Calculated properties

cubic Th-Pb compound ThPb3 (No. 221) | DFT (r2SCAN) | modulus of rigidity (G): 14.6 GPa | elastic modulus (E): 40.7 GPa | lateral contraction ratio ν: 0.39 | density: 12.1 g/cm³ | hydrostatic bulk modulus: 64.0 GPa | A^U: 2.9; vs experimental value: density = 12.31 g/cm³ (L12, X-ray density, X-ray powder diffraction)
monoclinic Hf-Ni-Pd compound Hf2NiPd (No. 12) | DFT (r2SCAN) | modulus of rigidity (G): 42.7 GPa | elastic modulus (E): 118 GPa | lateral contraction ratio ν: 0.38 | density: 12.6 g/cm³ | hydrostatic bulk modulus: 160 GPa | A^U: 3.7